DFT results

Within DFT (r2SCAN), Sc on GaAs(001) is found to have an interface energy of -3.27 J/m².

Sb on InAlP2(110) was studied in DFT (r2SCAN), where its interface energy equals 0.624 J/m².

PdSi deposited on Ge(111) was studied in DFT (r2SCAN), where its interface energy equals 0.615 J/m².

TiSi2 deposited on InAs(001) was studied in DFT (r2SCAN), where its interface energy equals 1.09 J/m².

Zr deposited on CdS(000-1) was studied in DFT (r2SCAN), where its interface energy equals -2.00 J/m².

Within DFT (r2SCAN), Ir2Si deposited on Si(111) is found to have an interface energy of 0.0502 J/m².

Within DFT (r2SCAN), Pd on InP(001) is found to have an interface energy of -1.77 J/m².

Within DFT (r2SCAN), TaSi2 on AlP(001) is found to have an interface energy of 1.68 J/m².